formula  space group  system  theory  remark  specific surface energy [J/m^2]  experiment
TiVCrMn  P4mm, #99  (110) surface, slab thickness = 4.1 Å  PBEsol  -  2.87  -
Pt2Cu  Cmcm  (100) surface, 5.6 Å film  PBEsol  -  2.19  -
HfTaSi2C4  P3m1, #156  (11-20) surface, slab thickness = 8.1 Å  PET-OMat-S (machine-learned potential)  -  1.57  -
Na  Im-3m  (111) surface, 9.6 Å film  PBEsol  -  0.27  Na (bcc, Im-3m): mean surface energy 0.273 J/m² (polycrystal, ultrasonic measurement)
MgZnSSe  R3m, #160  (11-20) surface, slab thickness = 6.0 Å  r2SCAN  -  0.58  -
Sr5SSe4  I4/mmm, #139  (100) surface, slab thickness = 8.7 Å  r²SCAN+SOC  -  0.81  -
RbSb  P212121, #19  (001) surface, slab thickness = 12.7 Å  r²SCAN+rVV10  -  0.25  -
Sr2Cu  I4/mmm, #139  (100) surface, slab thickness = 9.5 Å  mBEEF  doubtful: it includes the strain energy of another functional's geometry  0.59  -
InAl2P2Sb  I-4m2, #119  (100) surface, slab thickness = 8.2 Å  LDA  doubtful: it includes the strain energy of another functional's geometry  0.82  -
WMoGe2Si2  Amm2, #38  (010) surface, slab thickness = 4.6 Å  PBEsol  -  2.11  -
ZrCoNiZn  F-43m, #216  (110) surface, slab thickness = 6.3 Å  HSE06  doubtful: it includes the strain energy of another functional's geometry  1.85  -
MgCd2Se2Te  P3m1, #156  (11-20) surface, slab thickness = 6.6 Å  PBEsol  -  0.36  -
V2RhPd2  I4/mmm, #139  (101) surface, slab thickness = 8.0 Å  MACE-MPA-0 (machine-learned potential)  -  2.10  -
IrCo4Al5  P4/mmm  (110) surface, 8.1 Å film  PBEsol  -  2.38  -
LaY2Sc2  P4/mbm, #127  (101) surface, slab thickness = 11.5 Å  HSE06  doubtful: it includes the strain energy of another functional's geometry  1.02  -
In2MnZr2S6  C2/m, #12  (010) surface, slab thickness = 16.3 Å  r²SCAN+rVV10  not the ground state; doubtful: it includes the strain energy of another functional's geometry  0.97  -
ScPdP  Pnma, #62  (001) surface, slab thickness = 14.9 Å  r2SCAN  -  1.88  -
MnHfSb2  P-3m1, #164  (10-10) surface, slab thickness = 6.9 Å  BLYP  doubtful: it includes the strain energy of another functional's geometry  0.48  -
AgZnInTe3  Cm, #8  (010) surface, slab thickness = 6.7 Å  HSE06  -  0.26  -
rhombohedral GaF3  -  (10-10) surface, slab thickness = 5.8 Å  SevenNet-0 (machine-learned potential)  -  0.51  -
InGa3  I4/mmm, #139  (100) surface, slab thickness = 10.2 Å  HISS  doubtful: it includes the strain energy of another functional's geometry  0.55  -
wolframite-type MgMoO4  P2/c  (110) surface, 7.2 Å film  HSE06  -  0.61  -
MgHfSb  P4/nmm  (001) surface, 7.3 Å film  PBEsol  -  0.63  -
Ga3BN2P2  P3m1, #156  (11-20) surface, slab thickness = 5.0 Å  HSE06  doubtful: it includes the strain energy of another functional's geometry  0.69  -
BaInAs  Pnma, #62  (100) surface, slab thickness = 7.8 Å  r2SCAN  -  0.74  -
ZrPd2Cu  Pmmn, #59  (100) surface, slab thickness = 9.1 Å  HSE06  doubtful: it includes the strain energy of another functional's geometry  1.62  -
InAl4N5  I-4, #82  (100) surface, slab thickness = 3.5 Å  LDA  doubtful: it includes the strain energy of another functional's geometry  3.44  -
IrIn5  I4/mcm, #140  (100) surface, slab thickness = 10.6 Å  r2SCAN  -  0.65  -
Au2Zn2In  P4/mbm, #127  (100) surface, slab thickness = 7.8 Å  r2SCAN  -  0.71  -
Y2ZrN3  P-3m1  (10-10) surface, 5.8 Å film  PET-OMat-S (machine-learned potential)  -  1.88  -
Ru  R-3m, #166  (0001) surface, slab thickness = 4.3 Å  PBEsol  -  2.83  -
Pb5STe4  C2/m  (110) surface, 8.5 Å film  GAM  doubtful: it includes the strain energy of another functional's geometry  0.18  -